Task: estimate the RPBE result for W diffusion along the (10-13)[1-210] symmetric tilt grain boundary in hcp Ru (remark: the same calculation in r2SCAN missed its lab check).
Answer: segregation energy, E_seg, with respect to the most stable bulk site in Ru (negative for attraction) -0.25 eV